At the LDA level, rhombohedral Nb3Ti4ZrN8 (R3m) (uniaxially strained by +3% along [0001], zero transverse strain) shows a nearest-neighbor distance averaged over all atoms of 2.143 Å, a distance from nitrogen to the closest atom in its first coordination shell of 2.104 Å and a longest N–X distance (X = first-shell neighbor) of 2.255 Å.